First-principles data

With RPBE on rescaled PBEsol geometries, we obtain for the Si adatom on the (0001) surface of Ru (P6$_3$/mmc, hexagonal) (unreconstructed, B-type step (close-packed, triangular microfacet) on the vicinal (01-19) surface, mean terrace width 10.5 Å, alternating A and B steps, one Si per 8.1 Å of step edge) (remark: the same calculation in r2SCAN+rVV10 missed its lab check) an energetic preference for the best step site over the best terrace site (positive for accumulation at steps) of 0.68 eV, a ΔE$_{step}$ per unit step length (Si, terrace → step) of -83 meV/Å, a log₁₀ of the step/terrace Boltzmann population ratio per site at 25 °C (lowest-energy site of each, dilute limit) of 11.4, a log₁₀ of the step/terrace Boltzmann population ratio per site at 200 °C (lowest-energy site of each, dilute limit) of 7.2 and a log₁₀ of the step/terrace Boltzmann population ratio per site at 400 °C (lowest-energy site of each, dilute limit) of 5.1.